Computed values

Crystal & Symmetry & Theory & Result \\
\hline
RbKSiTe2S & C2/m & r²SCAN+rVV10 shifted to the HSE06 gap & calculated blueshift of the absorption onset from the bandgap 0.51 eV; lowest photon energy with direct absorption coefficient α_dir ≥ 10 μm⁻¹ 3.51 eV; direct-transition absorption coefficient α(589 nm) 0.00 per μm; ideal solar conversion efficiency of a 0.5 micron thick PV cell without phonon-assisted absorption 3.9 % \\
La2FeZn2Ge4 & I4/mmm & DFT-r2SCAN & bulk modulus K 78 GPa \\
Sr2Pd4Zn3Ga & P-4m2 & DFT-r2SCAN & imaginary part of the dielectric constant due to interband transitions at 3 eV 6.7; imaginary part of the dielectric constant due to interband transitions at 5 eV 3.8 \\
AcCo4O8 & C2/m & r²SCAN+U & EFG tensor eigenvalue V_zz for Ac -73.6 ×10²¹ V/m²; actinium electric field gradient (EFG) asymmetry parameter 0.17 \\